First-principles data

With r2SCAN, we obtain for CuH in P63mc a Cu–H nearest-neighbor distance of 1.72 Å.
Calculations on PSb2Sn4 in R-3m, no. 166 with r²SCAN+rVV10 yield a Sn–P nearest-neighbor distance of 2.83 Å and a Sn–Sb nearest-neighbor distance of 2.91 Å.
Calculations on CsSrCuI4 in P21/m with r²SCAN+rVV10 yield a Cu–I nearest-neighbor distance of 2.59 Å, a Sr–I nearest-neighbor distance of 3.22 Å and a Cs–I nearest-neighbor distance of 3.68 Å.
Calculations on Hf2Nd2O5S2 in I4/mmm, no. 139 with r2SCAN yield a Hf–O nearest-neighbor distance of 1.94 Å, a Nd–O nearest-neighbor distance of 2.56 Å and a Nd–S nearest-neighbor distance of 2.94 Å.
With r2SCAN, we obtain for La4Pd15Sc in P4/mmm, no. 123 a first-neighbor distance r(Pd–Pd) of 2.79 Å, a Sc–Pd nearest-neighbor distance of 2.79 Å and a La–Pd nearest-neighbor distance of 2.95 Å.
With r²SCAN+U, we obtain for CrGdO6V in Cc, no. 9 a Cr–O nearest-neighbor distance of 1.77 Å, a V–O nearest-neighbor distance of 1.79 Å and a Gd–O nearest-neighbor distance of 2.28 Å.
With r2SCAN, we obtain for NpRb2Rh2S6 in C2/m, no. 12 a Rh–S nearest-neighbor distance of 2.41 Å, a Np–S nearest-neighbor distance of 2.68 Å and a Rb–S nearest-neighbor distance of 3.25 Å.
Calculations on Ag2Ba4Rh in C2/m, no. 12 with r2SCAN yield a first-neighbor distance r(Ag–Ag) of 2.88 Å and a Ba–Rh nearest-neighbor distance of 3.01 Å.
With r²SCAN+rVV10, we obtain for C22H12S2 in P1 a C–H nearest-neighbor distance of 1.08 Å, a first-neighbor distance r(C–C) of 1.37 Å and a C–S nearest-neighbor distance of 1.73 Å.
With r²SCAN+rVV10, we obtain for RbPu3I8 in R-3m a Pu–I nearest-neighbor distance of 3.18 Å and a Rb–I nearest-neighbor distance of 3.47 Å.
With r2SCAN, we obtain for CoIrMnV in Pmmm, no. 47 a Mn–Co nearest-neighbor distance of 2.55 Å and a V–Ir nearest-neighbor distance of 2.55 Å.
With r2SCAN, we obtain for NiCu8 in I4/mmm a first-neighbor distance r(Cu–Cu) of 2.50 Å and a Ni–Cu nearest-neighbor distance of 2.51 Å.
With r2SCAN, we obtain for La2HfZrPt2 in Ibam a Hf–Pt nearest-neighbor distance of 2.69 Å, a Zr–Pt nearest-neighbor distance of 2.72 Å and a La–Pt nearest-neighbor distance of 2.95 Å.
Calculations on Ag2Br5Cs2 in P4/mmm, no. 123 with r²SCAN+rVV10 yield an Ag–Br nearest-neighbor distance of 2.67 Å and a Cs–Br nearest-neighbor distance of 3.60 Å.
With r2SCAN, we obtain for AcCs2LaO4 in P2/m, no. 10 a La–O nearest-neighbor distance of 2.48 Å, an Ac–O nearest-neighbor distance of 2.54 Å and a Cs–O nearest-neighbor distance of 3.14 Å.
With r2SCAN, we obtain for Ag2Mg3Rh in P-3m1, no. 164 a Mg–Ag nearest-neighbor distance of 2.71 Å and a Mg–Rh nearest-neighbor distance of 2.75 Å.
With r2SCAN, we obtain for La2Pd9Sn4 in P-3m1 a Pd–Sn nearest-neighbor distance of 2.64 Å, a first-neighbor distance r(Pd–Pd) of 2.73 Å and a La–Pd nearest-neighbor distance of 3.03 Å.
With r²SCAN+rVV10, we obtain for C2H5Cl3O in Pca21 a H–O nearest-neighbor distance of 0.99 Å, a C–H nearest-neighbor distance of 1.09 Å and a C–Cl nearest-neighbor distance of 1.77 Å.
With r²SCAN+rVV10, we obtain for GeISbSe2 in C2/m, no. 12 a Sb–Se nearest-neighbor distance of 2.65 Å, a Ge–Se nearest-neighbor distance of 2.76 Å and a Ge–I nearest-neighbor distance of 2.93 Å.
Calculations on BaPt2Si2 in Fddd with r2SCAN yield a Pt–Si nearest-neighbor distance of 2.34 Å and a Ba–Si nearest-neighbor distance of 3.39 Å.
Calculations on Ag5Au in P4/mmm, no. 123 with r2SCAN yield a first-neighbor distance r(Ag–Ag) of 2.90 Å and a first-neighbor distance r(Au–Au) of 2.90 Å.
With r2SCAN, we obtain for BiClMnS2 in Pnma, no. 62 a Mn–S nearest-neighbor distance of 2.51 Å, a Mn–Cl nearest-neighbor distance of 2.56 Å and a Bi–S nearest-neighbor distance of 2.60 Å.
With r2SCAN, we obtain for Mo2Ti3 in R-3m, no. 166 a first-neighbor distance r(Mo–Mo) of 2.53 Å and a Ti–Mo nearest-neighbor distance of 2.67 Å.
Calculations on CuGaPdSc in F-43m, no. 216 with r2SCAN yield a Pd–Ga nearest-neighbor distance of 2.71 Å, a Sc–Cu nearest-neighbor distance of 2.71 Å and a Sc–Pd nearest-neighbor distance of 2.71 Å.